DFT results

compound & space group & case & method & remark & theoretical smallest direct gap [eV] \\
\hline
trigonal Ga$_6$PN$_5$ & P31m & (0001) in-plane biaxial strain of +1.5% & PBEsol & - & 1.222 \\
GeHf5N8 & I-4 & -2% biaxial strain in the (001) plane & TPSS & - & 1.866 \\
B6N5P & R32 & - & HSE06@PBE & - & 2.800 \\
trigonal W$_2$STe$_3$ & P$\bar{3}$m1 & - & rev-vdW-DF2 & doubtful: the gap is so narrow that the bands may be crossed or inverted & 1.005 \\
GaBNP & P-6m2 & +0.8% uniaxial strain along [11-20] & revPBE+D3(BJ) & doubtful: the gap is so narrow that the bands may be crossed or inverted & 0.306 \\
cubic GeSnO$_3$ & Pm$\bar{3}$m & - & PBE0@PBE & - & 4.386 \\
tetragonal MgCdSn$_2$P$_4$ & I$\bar{4}$ & +3% (001) biaxial strain, out-of-plane dimension fixed & HSE06@PBE & - & 1.242 \\
trigonal Mg$_2$CdZn$_3$O$_6$ & P3m1 & (0001) in-plane biaxial strain of +3% & LDA & - & 0.517 \\